Computed values

Calculations on Ca4ZnCuO6 (space group No. 12) with r2SCAN yield a mean distance d_avg of the 7 nearest atoms from the Ca site of 2.461 Å. Calculations on Ca2Sc2O5 (space group No. 12) with r2SCAN yield a mean distance d_avg of the 7 nearest atoms from the Ca site of 2.443 Å.